DFT results

With r²SCAN, we obtain for lithium on the niobium site in Nb₃S₄ (P6₃/m, hexagonal) (sublattice concentration 1/12) a unit-cell parameter a of 9.595 Å, a unit-cell parameter c of 3.420 Å, an average nearest-neighbor distance at the 8-coordinate dopant site of 2.695 Å and a lattice volume change on a per-atom basis of 1.027 %.

Calculations on the (100) surface of Rh2ZnIn2 (P4/mbm) (9.8 Å film) with HSE06 yield a density of states N(E) averaged over approximately EF ± 0.2 eV of 0.413 states/eV per atom.

Calculations on the (101) surface of Sr2PdGa10 (I4/mmm) (12.9 Å film) with r²SCAN yield a work function φ of 4.0 eV.

Calculations on corundum-type diindium trioxide(11-20) (8.3 Å slab) with PBEsol+D3 (remark: doubtful: it includes the strain energy of another functional's geometry) yield a surface energy γ of 1.7 J m⁻².

With LDA, we obtain for In₄PdPt₂ (R-3m, rhombohedral) a density of states N(E) averaged over approximately EF ± 0.2 eV of 0.446 states/eV per atom.

Calculations on a neutral silver vacancy (site 2 of 2) in HfAg₂RbCsSe₄ (P2, monoclinic) (36-atom supercell) with HSE06 yield a calculated largest Eg near the Fermi energy of 2.669 eV and a calculated E_gap (HOMO-LUMO) of 0.000 eV.

With GGA-PBEsol, we obtain for a neutral aluminum antisite on the nickel site in AlCu₂Ni (I-4m2, tetragonal) (32-atom supercell) a density of states N(E) averaged over approximately EF ± 0.4 eV of 0.403 states/eV per atom.

With SevenNet-0 (machine-learned potential), we obtain for a neutral Ti vacancy in TiMo5PtAl (Pmm2) (32-atom cell, from the pure elements) a formation enthalpy of 3.2 eV.

Calculations on Cl substituting for Se (site 5 of 7) in Hf3ZrSe7Te (P3m1) (1 in 21) with rev-vdW-DF2 yield a ΔE_sub of -0.5 eV.

Calculations on a sheet of HfTiSnS6 (R3) (1 layer) with rVV10 yield an enthalpy of formation of -1.1 eV/atom.

Calculations on a neutral In vacancy in InSn3Te4 (P4/mmm) (32-atom cell, from the pure elements) with HSE06 (remark: doubtful: it includes the strain energy of another functional's geometry) yield a formation enthalpy of 0.2 eV.

Calculations on Sb substituting for S (site 1 of 2) in YCuS2 (P212121) (1 in 16) with r²SCAN yield a unit-cell parameter a of 4.237 Å, a lattice parameter b of 6.072 Å, a unit-cell parameter c of 12.71 Å, an average nearest-neighbor distance at the 5-coordinate dopant site of 2.792 Å and a lattice volume change on a per-atom basis of 2.018 %.